As1 Ca1 In1 Se1 (#160) / PBEsol / wavenumber of the lowest-lying optical phonon at the Brillouin zone centre (negative if imaginary): 28.98 1/cm
TaCuGa2 intermetallic (#123) / TM / formation energy per atom: -0.26 eV/atom
zirconium tungsten titanium carbide Zr2WTi2C5 (#166), at 8 GPa / r2SCAN / calculated band-gap energy: 0.00 eV
strontium calcium iodide Sr2CaI6 (#12) / r²SCAN+D3(BJ) / formation energy per atom: -2.17 eV/atom
silver scandium gallium selenide Ag3ScGa2Se6 (#82) / PBEsol / calculated Eg (direct): 0.992 eV
C5H3Br2N (#42) / optB88-vdW / direction-averaged hole mass mh (harmonic mean): 1.272 mₑ
Mg3VCo4 intermetallic (#166) / SevenNet-0 (machine-learned potential) / B0: 146 GPa
Y6ScInN8 (P2/m) / LDA (remark: doubtful: it includes the strain energy of another functional's geometry) / formation energy per atom: -2.06 eV/atom